Calculated properties

When Se on Si's site in zinc-blende SiGe in F-43m (an ordered alloy, charge +1, spin 1/2, about Td symmetry, nucleus: Ge with 4 Si at 2.40 Å, 7.69 Å from the atom with the most spin, mean of 12 alike) is calculated with DD-PBE0 on HSE06 geometries, the net spin on the atom (in its Voronoi cell) is 0.004 electrons. When iridium on the gallium site (IrGa) in GaAs (gallium monoarsenide) (charge +1, spin 1/2, about C3v symmetry, nucleus: As with 1 Ir at 2.40 Å and 3 Ga at 2.48 Å, 2.4 Å from the atom with the most spin) is calculated with r2SCAN on HSE06 geometries (remark: sensitive to the k-mesh), the net spin on the atom (in its Voronoi cell) is 0.154 electrons. When the tin–tungsten complex (SnHf–WHf) in m-hafnium(IV) oxide (charge 0, spin 1, about C1 symmetry, nucleus: W with 7 O at 2.02 to 2.19 Å, part of the defect and with the most spin) is calculated with r2SCAN on HSE06 geometries, the net spin on the atom (in its Voronoi cell) is 1.460 electrons. When zinc on the tin site (ZnSn) in tetragonal rutile tin(IV) oxide (charge -1, spin 1/2, about Cs symmetry, nucleus: Sn with 6 O at 1.99 to 2.16 Å, 2.16 Å from the atom with the most spin) is calculated with DD-PBE0 on HSE06 geometries, the net spin on the atom (in its Voronoi cell) is -0.006 electrons.